| compound | symmetry | functional | remark | enthalpy of mixing ΔH_mix from the C2/m end members Ca2Ni and Sr2Ni [meV/atom] |
|---|---|---|---|---|
| triclinic ordered Sr1.75Ca0.25Ni | P1, triclinic | vdW-DF-cx | doubtful: it includes the strain energy of another functional's geometry | 0.925 |